First-principles data

Ru5Pt2(0 1 0) surface (space group Immm), film 7.6 angstroms in thickness | vdW-DF | work function: 4.82 eV
AuBiTe, film with its surfaces parallel to the (001) planes, ~10 Å thick, indexed on the ordered crystal's axes | GGA-PBEsol | work function: 4.33 eV
MgZr2Ti(1 1 0) surface (space group P4/mmm), film 6.4 angstroms in thickness | HISS | work function: 3.65 eV
V2Mo, film with its surfaces parallel to the (110) planes, ~11 Å thick, outermost V replaced by Ge | GGA-PBEsol | work function: 4.26 eV
SrGaSi (space group P-6m2), (11-20) surface, 16.6 Å film | GGA-PBEsol | work function: 3.79 eV
Y5PtS4(1 0 0) surface (space group I4/mmm), film 3.9 angstroms in thickness | r2SCAN+SOC | work function: 3.01 eV
NiBiO4(1 1 0) surface (space group I41md), film 9.5 angstroms in thickness | GGA-PBEsol | work function: 6.33 eV
HfTi2C2N(1 1 0) surface (space group I4mm), film 4.4 angstroms in thickness | r2SCAN+SOC | work function: 3.02 eV
TiCo5Al4(1 0 1) surface (space group P4/mmm), film 8.4 angstroms in thickness | GGA-PBEsol | work function: 4.14 eV
PtAu3(11-20) surface (space group R-3m), film 5.7 angstroms in thickness | r2SCAN+SOC | work function: 4.99 eV
Sr4ZnIn3(1 1 0) surface (space group P4/mmm), film 5.6 angstroms in thickness | SOGGA | work function: 2.74 eV
CuGe2P3(0 1 0) surface (space group Cc), film 17.0 angstroms in thickness | GAM (remark: doubtful) | work function: 4.70 eV
TiRhCoSn(1 1 0) surface (space group F-43m), film 8.7 angstroms in thickness | LDA (remark: not the ground state; doubtful) | work function: 4.26 eV
HfPtGe(10-10) surface (space group P-62m), film 5.8 angstroms in thickness | HSE06 | work function: 3.99 eV
Ru3CuAl6 (space group Amm2), (010) surface, 6.5 Å film | HSE06 | work function: 4.65 eV
TaW3Mo8(0 0 1) surface (space group Immm), film 14.2 angstroms in thickness | r²SCAN | work function: 3.92 eV
YHf5N6(0 1 0) surface (space group C2/m), film 9.6 angstroms in thickness | HSEsol | work function: 3.20 eV
Ti4Mo (space group I4/m), (110) surface, 10.1 Å film | r2SCAN+D3(BJ)-ATM | work function: 3.48 eV
Au5Zn2 (space group C2/c), (100) surface, 12.7 Å film | GGA-PBEsol | work function: 4.88 eV
TiRh5Ga4 (space group P4/mmm), (110) surface, 8.3 Å film | HSE06 | work function: 4.72 eV
Mg2Pd5Al(1 0 0) surface (space group Pbam), film 13.5 angstroms in thickness | HISS | work function: 4.06 eV
Co2PtNi3(0 1 0) surface (space group Amm2), film 7.7 angstroms in thickness | HSEsol (remark: doubtful: the run may have ended in a false, metastable or unconverged electronic or spin state) | work function: 4.44 eV
ZrS, film with its surfaces parallel to the (100) planes, ~9 Å thick, outermost S replaced by Te | HSE06 | work function: 3.80 eV
Mg2La3Au3Sn (space group Amm2), (010) surface, 19.6 Å film | BEEF-vdW | work function: 3.28 eV
Rh2Zn(0 0 1) surface (space group I4/mmm), film 21.9 angstroms in thickness | vdW-DF3-opt2 | work function: 5.44 eV
ScHfAg(1 1 0) surface (space group Pnma), film 8.5 angstroms in thickness | GGA-PBEsol | work function: 3.45 eV
SrSc2In3(1 0 1) surface (space group P4/mmm), film 13.8 angstroms in thickness | HSE06 | work function: 3.39 eV
Nb4ZnSi(1 0 1) surface (space group P4/mcc), film 5.9 angstroms in thickness | HSE06 | work function: 3.98 eV
TaCo(10-10) surface (space group P63/mmc), film 8.6 angstroms in thickness | HSE06 | work function: 4.53 eV
Sc5Pt4Sn(1 0 1) surface (space group P4/mmm), film 12.8 angstroms in thickness | r²SCAN | work function: 3.90 eV
Ca4PtAu, film with its surfaces parallel to the (101) planes, roughly 12 Å in thickness, a {111} face of the cubic parent, outermost calcium substituted with strontium | GGA-PBEsol | work function: 2.52 eV
CaMgYZn(1 1 0) surface (space group P4mm), film 12.6 angstroms in thickness | GGA-PBEsol | work function: 3.19 eV